Computed values

## (101) surface of α-cristobalite SiO2 with 4.9 chlorine atoms per square nanometer, etch step (*O)2SiCl2 + HF(g) → (*O)SiCl2F + *OH (HF breaking the Si-O back bond; once the site has reacted with 1 HCl), 1.63 nm² slab model
HSE06-D3(BJ)//r²SCAN+rVV10 with a CCSD(T) cluster correction results
remark: r2SCAN+rVV10 missed its lab check on barriers
activation barrier (from the adsorbed state): 1.51 eV
transition-state energy (relative to the separated reactants): 1.35 eV
reverse barrier: 1.02 eV
overall barrier (largest rise from any state to a later one): 1.51 eV

## Ge(110):H (1 H per top Ge), etch step F2(g) → 2 F (together on the site's own Ge), with the surface's Ge-Ge and Ge-Ge parted, and Ge-Ge formed (the first reaction of F2 near the Ge-H end group's bond of (*Ge)(*GeH)2GeH), 1.36 nm² slab model
r²SCAN+rVV10 results
remark: this method missed its lab check on barriers; another bond may react more easily; no saddle was found
activation barrier (from the start of the path): 0.00 eV